formula & space group & case & method & result \\
\hline
Ru-Cu compound Ru$_5$Cu$_3$ & No. 38 & - & DFT-PBEsol & density of states within about 0.2 eV of the Fermi level 1.117 states/eV per atom; shear modulus (Hill average) 86.51 GPa; Young's modulus (Hill average) 233.7 GPa; Poisson's ratio (Hill average) 0.351; longitudinal speed of sound in a polycrystal 5.763 km/s; transverse speed of sound in a polycrystal 2.764 km/s \\
Co2NiIn2 & R3m & on the lattice of Co2NiAl2 & AM05 & density of states within about 0.2 eV of the Fermi level 1.168 states/eV per atom; spin polarisation near the Fermi level -59.26 %; largest spin moment on one atom 0.925 μB \\
ordered Sn$_{0.5}$Ge$_{0.5}$ & No. 164 & at 4 GPa & DFT-PBEsol & density of states within about 0.2 eV of the Fermi level 0.240 states/eV per atom; mean Fermi velocity 5.009 10⁵ m/s; Drude plasma energy (mean over directions) 2.893 eV; Drude plasma energy (in the basal plane) 3.166 eV; Drude plasma energy (along c) 2.249 eV; resistivity times mean free path, ρλ (mean over directions) 36.63 10⁻¹⁶ Ω m² \\
SrZn2As2 & I4/mmm & - & PBEsol+D3 & density of states within about 0.2 eV of the Fermi level 0.021 states/eV per atom \\